First-principles data

Formula; Space group; System; Theory; Remark; Result
TiVInC; P63mc; -; GGA-PBEsol; -; "stiffness matrix element C33 262.5 GPa; stiffness matrix element C44 105.2 GPa; ν (Hill average) 0.225; longitudinal acoustic velocity (polycrystalline average) 6.284 km s⁻¹; transverse sound velocity vt of the polycrystalline aggregate 3.742 km s⁻¹; θD^el 514.3 K"
Sn5S2SeTe2; I4mm; -; r²SCAN; -; "reflectance (589 nm) 56.64 %; refractive index at 589 nm 4.111; Im(ñ) at 589 nm 3.435; refractive index at 193 nm 1.134; Im(ñ) at 193 nm 1.969"
La2Ni3; Cmce; +2% uniaxial strain along [001], other dimensions held; MS2; -; theoretical bandgap 0.00 eV
C9H7N3; P-1; -; rVV10; doubtful; hole effective mass mh* harmonically averaged over directions 4.583 m_0
SrCaFeGeO6; P4/nmm; -; PBEsol+DMFT; -; "largest long-lived d-shell local moment in the paramagnetic state 3.663 μ_B; largest instantaneous d-electron local moment 3.836 μ_B"
Sr5Bi2OS; P4/mmm; -; r²SCAN; -; bulk modulus B0 42 GPa
Sb4TeSe3I4; P3m1; -; r2SCAN+D3(BJ); -; hole effective mass mh* harmonically averaged over directions 0.587 m_0
YFeIrSi2; I-4m2; -; MACE-MPA-0 (machine-learned potential); -; E_f -0.90 eV per atom